DFT results

Calculations on magnesium gallium tin arsenide (MgGa2SnAs4) (I-42m, no. 121) with r2SCAN and r2SCAN+rVV10 (remark: signs depend on the cell's orientation) yield an electrons' part of the Pockels coefficient (r63) of -4.03 pm/V and an electrons' part of the Pockels coefficient (r41) of -3.92 pm/V.

With r2SCAN+rVV10, we obtain for Ba2Ca2BiPO (I4mm, no. 107) (at T = 300 K) a lattice thermal conductivity (a) of 3.4 W/(m K), a lattice thermal conductivity (b) of 3.4 W/(m K) and a lattice thermal conductivity (c) of 1.5 W/(m K).

Calculations on thallium gadolinium selenide (TlGdSe2) (R-3m, no. 166) (at T = 600 K) with r2SCAN+rVV10 yield a frequency below which heat is carried (50%) of 37 cm-1 and a frequency below which heat is carried (90%) of 142 cm-1.

Calculations on yttrium vanadium oxide (Y3VO6) (R-3, no. 148) with r2SCAN+U yield an isochoric specific heat at 298 K of 0.481 J/(g K).